## cobalt chromium phosphide (CoCrP2) (space group Pmc2_1)
v2-sregTM results
density of states within about 0.2 eV of the Fermi level: 0.319 states/eV per atom
spin polarisation near the Fermi level: -46.92 %
largest spin moment on one atom: 1.259 μB

## Nb-Ru compound Nb5Ru3 (space group P4/mmm), (110)-oriented surface, 11.2 Å film
DFT-PBEsol results
density of states within about 0.2 eV of the Fermi level: 1.009 states/eV per atom

## Ta-Mo compound Ta5Mo (space group P4/mmm), (110)-oriented surface, 4.6 Å film
DFT-r2SCAN results
density of states within about 0.2 eV of the Fermi level: 1.327 states/eV per atom

## Nb-Au-Ag compound NbAu2Ag (space group P4/mmm), (110)-oriented surface, 8.1 Å film
rMS-RPBEl results
density of states within about 0.2 eV of the Fermi level: 0.863 states/eV per atom

## ScHf2NiCu2Al3 (space group Amm2), (010)-oriented surface, 5.6 Å film
DFT-r2SCAN results
density of states within about 0.2 eV of the Fermi level: 0.853 states/eV per atom

## barium gold aluminum germanide (BaAuAl2Ge) (space group I4mm), (100)-oriented surface, 11.1 Å film
r2SCAN+SOC results
density of states within about 0.2 eV of the Fermi level: 0.370 states/eV per atom

## Sr3Pd2Ge4, (110) film, about 8 Å thick (on the ordered crystal's own axes)
optB88-vdW results
density of states within about 0.2 eV of the Fermi level: 0.614 states/eV per atom

## La-Cu-Ga compound LaCuGa (space group P-62m), (10-10)-oriented surface, 18.2 Å film
BEEF-vdW results
density of states within about 0.2 eV of the Fermi level: 0.735 states/eV per atom